Task: estimate the an optimally tuned hybrid (PBE-based, with a spin-orbit correction) result for zinc-blende CdSe in F-43m.
Answer: calculated excess of the least direct gap over the band gap, by the optimally tuned hybrid 0.00 eV